{"formula": "Ti-Nb-W-Al compound TiNb₅W₂Al₄", "sg": "I4mm", "case": "strained +3.6% in shear between [110] and [001]", "xc": "DFT-HSE06", "electronic DOS in a window of about ±0.4 eV centered on the Fermi energy [states/eV per atom]": 0.523, "strain energy E_s [meV atom⁻¹]": 4.679, "shearing stress [GPa]": 2.632}
{"formula": "CGe₁₃", "sg": "I4̄m2", "xc": "DFT (LDA)", "electronic DOS in a window of about ±0.4 eV centered on the Fermi energy [states/eV per atom]": 0.085}
{"formula": "Ga₇N₃Sb₄", "sg": "R3", "xc": "DFT (LDA)", "electronic DOS in a window of about ±0.4 eV centered on the Fermi energy [states/eV per atom]": 0.192}
{"formula": "Sc-Mn-Pb compound ScMnPb", "sg": "P6₃/mmc", "xc": "DFT (LDA)", "electronic DOS in a window of about ±0.4 eV centered on the Fermi energy [states/eV per atom]": 0.976, "spin polarization P close to the Fermi level [%]": -46.56, "largest local magnetic moment (spin contribution) [μB]": 2.814}
{"formula": "HfTi₃Ga₄Sb₄ (hafnium titanium gallium antimonide)", "sg": "I4mm", "xc": "DFT-PBEsol", "electronic DOS in a window of about ±0.4 eV centered on the Fermi energy [states/eV per atom]": 0.772, "Voigt–Reuss–Hill shear modulus [GPa]": 50.56, "modulus of elasticity (Hill average) [GPa]": 129.7, "maximum phonon frequency at Γ (simulation cell) [1/cm]": 257.0, "energy of mixing ΔE_mix (reference states: TiGaSb and HfGaSb, both in space group P4/nmm) [meV atom⁻¹]": 7.910, "Poisson's ratio (Voigt–Reuss–Hill average)": 0.283}
{"formula": "NiCuS2", "sg": "P-4m2", "xc": "r2SCAN+rVV10", "electronic DOS in a window of about ±0.4 eV centered on the Fermi energy [states/eV per atom]": 0.927, "Voigt–Reuss–Hill shear modulus [GPa]": 15.70, "modulus of elasticity (Hill average) [GPa]": 41.33, "stiffness matrix element C11 [GPa]": 79.93, "stiffness matrix element C12 [GPa]": 36.99, "stiffness matrix element C13 [GPa]": 22.00}
{"formula": "Zr-Ag-Au-In compound Zr₈AgAuIn₂", "sg": "C2/m", "case": "+1% isotropic strain within the (001) plane", "xc": "DFT-PBEsol", "electronic DOS in a window of about ±0.4 eV centered on the Fermi energy [states/eV per atom]": 0.923, "average in-plane normal stress (+ tensile, − compressive) [GPa]": 1.220}
{"formula": "Pt₅Se₆Te₄", "sg": "P3m1", "case": "under 2 GPa pressure", "xc": "BEEF-vdW", "electronic DOS in a window of about ±0.4 eV centered on the Fermi energy [states/eV per atom]": 0.354}